Simulation summary

Crystal	Space group	System	Theory	Result
AlTiSbO6	P42nm	-	DFT-r2SCAN	K0 227 GPa
ZnBe2Te3	Imm2	temperature: 300	Boltzmann equation in PET-MAD, on a structure that the potential relaxed and DFT didn't	average lattice thermal conductivity at 300 K from the Boltzmann transport equation with a machine-learned potential 22.12 W m⁻¹ K⁻¹; κL along the highest-κL direction (BTE, MLIP, 300 K) 24.42 W m⁻¹ K⁻¹; lowest directional lattice thermal conductivity at 300 K from the Boltzmann transport equation with a machine-learning interatomic potential 19.95 W m⁻¹ K⁻¹; lattice thermal conductivity anisotropy ratio κ_max/κ_min at 300 K (BTE, machine-learned potential) 1.22; average isotopically pure lattice thermal conductivity at 300 K (BTE, machine-learning potential) 24.19 W m⁻¹ K⁻¹; mean relative phonon linewidth at 300 K (BTE, machine-learning potential) 0.59 %
SrAg2TiS4	I-42m	-	DFT-r2SCAN	atomic volume 22.9 Å3/atom
ZnPt3O7	P2/m	temperature: 300	Boltzmann equation in r2SCAN+U	r2SCAN+U BTE lattice thermal conductivity κ_lat at 300 K, averaged over x, y and z 26.71 W m⁻¹ K⁻¹; average phonon linewidth-to-frequency ratio at 300 K from the Boltzmann transport equation with r2SCAN+U 0.50 %; κC/(κP + κC) at T = 300 K (r2SCAN+U phonon BTE) 1.00 %